Computed values

P63/mmc WS2(0001) on P-3m1 SnS2(0001) | r2SCAN+rVV10 with HSE06 band edges | valence offset (film less substrate): 1.82 eV | conduction offset (film less substrate): 1.04 eV
cubic ZnS (110)/CdZnTe2 (100) [zincblende (110)] | r2SCAN+rVV10 with HSE06 band edges | valence offset (film less substrate): -1.24 eV | conduction offset (film less substrate): 0.639 eV